the reaction CH3C(CH)NC(CH3)N* → CH3C(CH)N* + CH3CN* on Al/Ni-terminated NiAl(110) by RPBE//rev-vdW-DF2 => activation energy (E$_{a}$) relative to the adsorbed reactant state 1.50 eV
a-InGaZnO (In:Ga:Zn = 1:2:1), O atom (bonded to 2 In, 1 Ga and 1 Zn; 3.10 Å from the defect) at an O vacancy holding two H (charge 0; as two H on metals; the missing O was bonded to 3 In; nearest metals In at 2.1 Å, In at 2.1 Å, In at 2.1 Å, Ga at 3.2 Å and Zn at 3.7 Å) by HSE06 on r2SCAN geometries (remark: such values missed their lab check; a learned potential made the glass) => ¹⁷O NMR quadrupolar coupling parameter C_Q 2.04 MHz
Si(001) 2×1 surface without co-adsorbates, reaction Ga(C2H5)2* → GaC2H5* + H* + C2H4(g) (β-hydride elimination; the group's β H atom goes to a surface Si atom that is three or more bonds from its site) at the two atoms of one dimer (Si-Ga(C2H5)2 and Si-H), 2.36 nm² cell by HSE06-D3(BJ)//r2SCAN+rVV10 (remark: not checked against measurements; the surface rearranged as it relaxed) => E$_{a}$ from the start of the path 0.59 eV, backward barrier from the adsorbed products 0.85 eV
gas-phase dissociation GeH2(OMe)2 → GeH2(OMe) + OCH3 by CCSD(T)//ωB97X-D3(BJ) (remark: not checked against measurements) => BDE(0 K) 4.01 eV
Si nitride Si-N bond cleavage by HF$_{2}$⁻ (Si(NH$_{2}$)$_{3}$-NHSiH$_{3}$ cluster, aqueous phase), 3 further explicit waters, etchant at 1 mol/L, associative path by ωB97M-V/C-PCM//B3LYP-D4 (remark: this method missed its lab check; the change with temperature is unreliable; probably overstates the barrier, as another protonated group would leave first; ωB97M-V's Si-N barriers are far below those from measured etch rates) => decadic logarithm of the Eyring–Polanyi rate per bond in s⁻¹ at 80 °C with etchant at 1 mol dm⁻³ 2.6
decomposition of surface-bound BH$_{2}$OH to surface-bound BHOH and hydrogen adatom on Mo(111) by optB88-vdW//rev-vdW-DF2 (remark: not checked against measurements) => reaction energy E$_{rxn}$, non-interacting separate adsorbates -0.19 eV
ZrCp(NMe2)3 adsorbed on bare Ni(111), coverage 1.20 per nm², intact by vdW-DF2 => shortest N_ads–Ni_surf bond distance 2.15 Å
the gas-phase reaction Pt(Me-amd)2 + H2O → Pt(OH)(Me-amd) + HMe-amd, Me-amd: N,N'-dimethylacetamidinato by PBE0-D3(BJ) => imaginary frequency of the transition state (absolute value) 194 cm-1, length of the O-H bond being cleaved at the first-order saddle point 0.998 Å, length of the Pt-N bond being cleaved at the first-order saddle point 2.630 Å, N-H distance of the forming bond at the TS 1.684 Å, Pt-O distance of the forming bond at the TS 2.613 Å